Calculated properties

Task: estimate the DFT-PBEsol result for a single W adatom on one layer of pseudomorphic Rh on Cu(111) (remark: the added element's arrangement is assumed).
Answer: energy change on exchange with a surface atom -1.010 eV